Calculated properties

Li3N (space group P6/mmm) was studied in r2SCAN meta-GGA, where its total magnetic moment per atom equals 0.00 μB per atom.
Within r2SCAN meta-GGA, the Na$_4$ZnO$_3$(11-1) surface (space group Cc, No. 9) (remark: may be polar) is found to have an E$_{surf}$ of 0.69 J/m2.
Within strained cells' stresses (r2SCAN+rVV10), Sr2HgAs2 (space group Cmc21) is found to have a longitudinal (P-wave) modulus fed into AMSET of 79 GPa.
Within Boltzmann transport with scattering in proportion to the density of states (r2SCAN's bands fitted to HSE06's, with spin-orbit coupling), Y2Al2C3 (space group R-3m) (temperature: 600, bands: hse06) is found to have a thermoelectric power of the undoped compound at 600 K, with relaxation time inversely proportional to the density of states of -256 μV/K.
Be$_2$GeSiN$_4$ (space group P-4m2, No. 115) was studied in HSE06 hybrid DFT, where its calculated energy band gap equals 4.66 eV.
Within isotropic Eliashberg theory in r2SCAN, W$_2$Tc$_5$Ge$_2$ (space group I4/mmm, No. 139) is found to have a superconducting T$_c$ within the isotropic approximation to Eliashberg theory of 7.6 K.
NaAlTe$_2$ (space group Ibam, No. 72) was studied in r2SCAN meta-GGA, where its r2SCAN electronic dielectric constant equals 6.62.
Within r2SCAN meta-GGA, MgSc2Hf2TiN6 (space group C2/m) is found to have a bulk modulus B of 232 GPa.
Within rev-vdW-DF2, GeSiBr (space group P6$_3$/mmc, No. 194) is found to have a formation enthalpy of -0.27 eV atom⁻¹.
Within r2SCAN meta-GGA, full-Heusler Cu$_2$MnIn is found to have a fully quasi-harmonic mean linear thermal expansivity at T = 300 K computed with r2SCAN of 21.1 10⁻⁶/K and a r²SCAN fraction of the positive part of CTE(300 K) compensated by modes with γ$_i$ < 0 of 0.00 %.
Within r2SCAN meta-GGA, Ca5Y3Cu8O16 (space group P4/mmm) is found to have a minimum plasma frequency over polarization directions of 0.66 eV, a ratio of the second-largest to the largest principal plasma energy of 1, a solar absorptance of a flat surface of 57 %, a visible light transmittance of a film 10 nm thick of 84 %, a plasmonic FOM (−Re ε/Im ε) at 633 nm of 0.00 and a reflectance (633 nm) of 13 %.
BaCeN2 (space group P63/mmc) was studied in AMSET (on HSE06's bands), where its electron drift mobility in the photodiode equals 94.3 cm2/V·s and its hole mobility in the photodiode equals 45.3 cm2/V·s.